Simulation summary

trigonal H₂Mg₂O₃ in P3̄m1, trigonal was studied in DFT-LDA (remark: doubtful: it includes the strain energy of another functional's geometry), where its energy of formation equals -2.3 eV/atom.
Within AM05, cubic platinum palladium silicide (PtPdSi₂) in Fm3̄m, cubic (remark: doubtful: it includes the strain energy of another functional's geometry) is found to have an energy of formation of -0.4 eV/atom.
Within DFT (r2SCAN), rhombohedral Sc₂SbS in R3̄m, rhombohedral is found to have an energy of formation of -1.6 eV/atom.
Within SevenNet-0 (machine-learned potential), Sb2O2Te in I4/mmm is found to have an energy of formation of -0.8 eV/atom.
Within AM05, tetragonal iron palladium antimonide (FePd₅Sb) in P4/mmm, tetragonal (remark: doubtful: it includes the strain energy of another functional's geometry) is found to have an energy of formation of -0.2 eV/atom.
Within SevenNet-0 (machine-learned potential), triclinic Ag-Al compound Ag₅Al₄ in P1̄, triclinic (+1.5% uniaxial strain parallel to [001]) is found to have a volume of 17 Å³/atom.
Within PET-OMat-S (machine-learned potential), rhombohedral zinc indium aluminum telluride (Zn₃InAlTe₆) in R3, rhombohedral is found to have a volume of 32 Å³/atom.
Ti2Ru7 in Fmmm (+1.5% uniaxial strain along [001]) was studied in DFT (PBEsol), where its calculated band gap equals 0.0 eV.